Simulation summary

A complex of a substitutional Al dopant and interstitial Co in Si (charge 0, spin 1, about C3v symmetry, nucleus: Si with 4 Si at 2.35 to 2.36 Å, 4.53 Å from the atom with the most spin, mean of 3 alike) was studied in HSE06 hybrid DFT (remark: the isotropic part lacks core polarization), where its isotropic hyperfine interaction with the ²⁹Si nucleus equals -3.62 MHz and its ²⁹Si anisotropic hyperfine parameter b (with A∥ = a + 2b) equals -0.42 MHz.
Within PBEsol on HSE06 geometries, Ni replacing Si in 4H-SiC (4H polytype, charge +1, spin 1/2, on the hexagonal site of Si, about Cs symmetry, nucleus: Si with 4 C at 1.87 to 1.89 Å, 3.13 Å from the atom with the most spin, mean of 2 alike) (remark: the isotropic part lacks core polarization) is found to have an isotropic hyperfine interaction with the ²⁹Si nucleus of -13.1 MHz and a ²⁹Si anisotropic hyperfine parameter b (with A∥ = a + 2b) of -2.14 MHz.